Calculated properties

optB88-vdW//rev-vdW-DF2 run on atomic H adsorbed on Si-terminated C54-TiSi2(111) precovered with 10.3 Cl per nm², slab area 1.36 × 10⁻¹⁴ cm² per cell (remark: the same calculation in rev-vdW-DF2 missed its lab check on clean surfaces; the surface itself rearranges; the layer rearranges into a lower form than its reference; an adsorbed state may be short-lived; the layer has a lower arrangement that the search missed; may include a further rebuilding of the surface) finished: formation energy (against H2(g)) = -0.24 eV, change in adsorption energy from the clean surface (positive if weaker) = 0.00 eV
rev-vdW-DF2 run on MoCp(CO)2 adsorbed on Mo(321) (remark: this method missed its lab check) finished: formation energy (against Mo(s), CH4(g), H2O(g) and H2(g)) = 4.69 eV
HSE06 (relaxed in HSE06) run on one Cl atom replacing one O atom in a-InGaZnO4, at an O site originally bonded to In at 2.06 Å, Zn at 2.16 Å, In at 2.21 Å, In at 2.24 Å, Fermi level at the conduction band minimum, against ½Cl2 and ½O2 (remark: a learned potential made the glass; not checked against measurements; one site in one model; the ion has left its site, so it's more like an interstitial near a neutral vacancy; includes a lasting rearrangement of the glass) finished: formation energy (charge -1) = 2.60 eV
HSE06 run on H interstitial in 10:1:1 (In:Ga:Zn) amorphous In-Ga-Zn oxide, mean over 11 sites with 3 In around the hydroxyl's O, Fermi level at the conduction band minimum, against ½H2 (remark: a learned potential made the glass; not checked against measurements) finished: formation energy (charge +1) = -1.17 eV
r2SCAN run on H at an interstitial site in amorphous In-Ga oxide (In:Ga = 1:2 at. ratio), averaged across sites, EF at the CBM, relative to half the H2 energy (remark: a learned potential made the glass; not checked against measurements; some of its traps are shallow in r2SCAN, and may ionise in a larger cell) finished: formation energy (charge -1) = 0.82 eV
RPBE//rev-vdW-DF2 run on NiO(dmap) adsorbed on Ni(111), dmap: 1-dimethylamino-2-propoxide (remark: the same calculation in rev-vdW-DF2 missed its lab check) finished: formation energy (against Ni(s), CH4(g), H2O(g), NH3(g) and H2(g)) = 6.58 eV
optB88-vdW//rev-vdW-DF2 run on CF3 on the (211) surface of rhodium (remark: the same calculation in rev-vdW-DF2 missed its lab check) finished: formation energy (against HF(g), CH4(g) and H2(g)) = 1.85 eV
RPBE//rev-vdW-DF2 run on Mo((CH3)3CN)2(CH3NCH2)(N(CH3)2) adsorbed on Mo/N-terminated β-Mo2N(001) (remark: the same calculation in rev-vdW-DF2 missed its lab check; the program warned about an electronic state) finished: formation energy (against Mo(s), CH4(g), NH3(g) and H2(g)) = 12.52 eV